r²SCAN run on ZrNb3C3 (space group No. 160), pressure: 3 GPa finished: lowest zone-centre optic mode frequency (negative when imaginary) = 64.62 cm^-1